First-principles data

1. orthorhombic ZnSb (Pbca): r2SCAN with spin–orbit coupling energy separation of the spin-split valence bands 0.00 meV, spin-splitting parameter α of the valence band 0.00 eV Å, spin-splitting energy ΔE (CB) 0.00 meV, conduction-band spin-splitting constant α 0.00 eV Å
2. NaAgZnCl₄ (Imma): r2SCAN with spin–orbit coupling energy separation of the spin-split valence bands 0.00 meV, spin-splitting parameter α of the valence band 0.00 eV Å, spin-splitting energy ΔE (CB) 0.00 meV, conduction-band spin-splitting constant α 0.00 eV Å
3. Cs₂ThBr₄Cl₂ (C2/m): r2SCAN with spin–orbit coupling energy separation of the spin-split valence bands 0.00 meV, spin-splitting parameter α of the valence band 0.00 eV Å, spin-splitting energy ΔE (CB) 0.00 meV, conduction-band spin-splitting constant α 0.00 eV Å
4. (PCl₄)(Cl₃) (P4̄2₁m): r2SCAN with spin–orbit coupling energy separation of the spin-split valence bands 19 meV, spin-splitting parameter α of the valence band 0.09 eV Å, spin-splitting energy ΔE (CB) 0.00 meV
5. Rb₂NaTl₃Cl₆ (C2/m): r2SCAN with spin–orbit coupling energy separation of the spin-split valence bands 0.00 meV, spin-splitting parameter α of the valence band 0.00 eV Å, spin-splitting energy ΔE (CB) 0.00 meV, conduction-band spin-splitting constant α 0.00 eV Å
6. Ca₆Sb₃As (P2₁/c): r2SCAN with spin–orbit coupling energy separation of the spin-split valence bands 0.00 meV, spin-splitting parameter α of the valence band 0.00 eV Å, spin-splitting energy ΔE (CB) 0.00 meV, conduction-band spin-splitting constant α 0.00 eV Å
7. Sc3AlTe6 (Cmc21): r2SCAN with spin–orbit coupling energy separation of the spin-split valence bands 0.00 meV, spin-splitting parameter α of the valence band 0.19 eV Å, spin-splitting energy ΔE (CB) 0.00 meV, conduction-band spin-splitting constant α 0.08 eV Å
8. Cd3(PO4)2 (P21/c): r2SCAN with spin–orbit coupling energy separation of the spin-split valence bands 0.00 meV, spin-splitting parameter α of the valence band 0.00 eV Å, spin-splitting energy ΔE (CB) 0.00 meV, conduction-band spin-splitting constant α 0.00 eV Å